Calculated properties

## rhombohedral V3Mo3Si2 (R32, rhombohedral), [1-100], [0001] shear strain component = +1.8%
hybrid DFT (HSE06) results
density of states within about 0.2 eV of the Fermi level: 0.281 states/eV per atom
energy relative to the unstrained cell: 2.099 meV/atom
shear stress: 2.754 GPa